Simulation summary

crystal  symmetry  case  method  remark  result  measured
TiMnO4  P21/c  S substituting for O (next to 1 Mn and 2 Ti), 1 in 24  OFR2  -  computed widest gap near the Fermi level 0.276 eV; computed gap between filled and empty levels 0.276 eV  -
Ga₂In₅As₇  R3m, No. 160  Ga-site Ge (site 1 of 2), Ge doping level: 25%  r2SCAN  -  lattice constant a 4.264 Å; lattice constant c 72.19 Å; mean distance from the doped site to its 4 nearest neighbours 2.513 Å; change in volume per atom 0.732 %  -
Co₂YP₂  P4/nmm, No. 129  -  PBEsol  -  energy of formation -1.1 eV/atom  -
stannite SnZnAg₂S₄  -  -  B3PW91  -  computed widest gap near the Fermi level 1.684 eV; computed gap between filled and empty levels 1.684 eV  -
PtSn₂Se₆  C2/m, No. 12  -  rVV10  -  density of states within about 0.4 eV of the Fermi level 0.153 states/eV per atom  -
Ga₂BaGe₂  P3̄m1, No. 164  -  HSE06  doubtful: it includes the strain energy of another functional's geometry  energy of formation -0.4 eV/atom  -
Rh₂Y₅O₁₂  C2/m, No. 12  -  PBEsol  -  longitudinal speed of sound in a polycrystal 6.625 km/s; transverse speed of sound in a polycrystal 3.447 km/s; elastic Debye temperature 490.2 K  -
SnAuNiSb  P3m1, No. 156  -  r2SCAN  -  energy of formation -0.2 eV/atom  -
Sn2Se3  R-3m  neutral Sn interstitial, 35-atom cell, Sn-rich  LDA  doubtful: it includes the strain energy of another functional's geometry  defect formation energy 0.5 eV  -
AuPd₂Se₃  P3̄m1, No. 164  Au-site Sb, site fraction 1/6  r2SCAN  -  density of states within about 0.4 eV of the Fermi level 0.247 states/eV per atom  -
(010)-oriented Zn₄CdSe₃Te₂ surface  Imm2, No. 44  8.4 Å slab  r2SCAN  -  electron affinity 3.7 eV  -
Rb2NbO3F  I4mm  -  GAM  -  mean electronic relative permittivity 3.740; long-wavelength refractive index (mean over directions) 1.934; birefringence (extraordinary less ordinary index) -0.364  -
Al₂O₃  C2/c, No. 15  -  PBEsol  -  energy of formation -2.9 eV/atom  Al2O3 (α, R-3c): formation enthalpy -1675.7 kJ/mol
Y7Ga3N2  P2/m  In substituting for Ga (12-fold site), 1 in 6  PBEsol  -  density of states within about 0.4 eV of the Fermi level 0.473 states/eV per atom  -
Ca2Pd6Sn  P-3m1  (0001) surface, 17.9 Å film  PBEsol  -  density of states within about 0.2 eV of the Fermi level 0.365 states/eV per atom  -
Na4MoN2O2  P-1  Cl substituting for O (4-fold site), 1 in 8  r2SCAN+D3(BJ)-ATM  -  net spin moment of the cell 1 μB  -
NaCl-type ScS  -  S-site B, B doping level: 6.25%  HSE06  -  density of states within about 0.4 eV of the Fermi level 0.433 states/eV per atom  -
MgSc2Co  P4/mmm  -  PBEsol  -  energy of formation -0.2 eV/atom  -
Te₄O₆Cl₃F  P1, No. 1  -  HSE06+D3  -  computed band gap 4.0 eV  -
GaIn₃AsSb₃  R3m, No. 160  In-site Pb (next to 3 As and 1 Sb), site fraction 1/12  PBEsol  -  substitution energy 0.8 eV  -
(112̄0)-oriented CoIr₂Ru₂ surface  R3m, No. 160  9.3 Å slab  r2SCAN  -  net moment 0.6 μB/atom  -
Sn₃S₂Se₄  C2/m, No. 12  two-dimensional (2D) nanosheet, thickness of 2 layers  r2SCAN+D3(BJ)  -  mean distance to the nearest neighbour 2.629 Å; height between the outermost atoms 9.435 Å; mean spacing of the layers 6.190 Å  -
ε-Ti₂N  -  -  LDA  -  density of states within about 0.2 eV of the Fermi level 0.496 states/eV per atom  -
Hf3Zr2S8Te2  Cm  sheet, 2 layers  HSE12  -  electron affinity 4.9 eV  -